Simulation summary

When a sheet of MoSeTe (space group P-3m1) (2 layers) is calculated with r2SCAN, the ionization energy is 4.34 eV. We ran revPBE on the (110) zinc-blende Si₀.₅Ge₀.₅ surface (3.9 Å film with H-terminated surfaces) and found that its ionization energy is 4.94 eV. When the (110) c-boron phosphide surface (8.0 Å thin film) is calculated with SCAN, the ionization energy is 5.94 eV. When a 2D form of ordered Hf₀.₅Zr₀.₅S₂ (space group P2/m) (1 ML) is calculated with r²SCAN+D3(BJ)-ATM, the ionization energy is 6.75 eV. When the (010) orthorhombic magnesium silicon nitride surface (space group Pna2₁) (16.2 Å thin film) is calculated with PBEsol, the ionization energy is 5.54 eV. We ran PBE0@PBE on the (11-20) wurtzite tin carbide surface (space group P6₃mc) (5.3 Å film with H-terminated surfaces) and found that its ionization energy is 5.89 eV. We ran PBEsol on a sheet of BaBrI (remark: doubtful) and found that its ionization energy is 7.15 eV. When a (10-10)-oriented film of indium gallium aluminum arsenide (InGaAlAs₃) (approximately 7 Å thick, indexed in the ordered unit cell, with Sb on the outermost As sites) is calculated with LDA, the ionization energy is 4.12 eV. When a 2D form of Hf₂ZrS₃Se₃ (space group Cm) (thickness of 3 layers) is calculated with r2SCAN (remark: doubtful), the ionization energy is 5.98 eV. When Sb substituting for Se in a sheet of ordered InSe₀.₅S₀.₅ (11.1% Sb doping) is calculated with HSEsol (remark: doubtful: the k-mesh, or the interpolation on it, may be too coarse), the ionization energy is 6.21 eV. We ran HSE06@PBE on the (100) Cd₂ZnS₂Se surface (space group Imm2) (8.1 Å thin film) and found that its ionization energy is 6.60 eV. We ran PBEsol on the (100) ordered Hf₀.₅Ti₀.₅O₂ surface (space group P-42₁m) (4.7 Å thin film) and found that its ionization energy is 7.83 eV.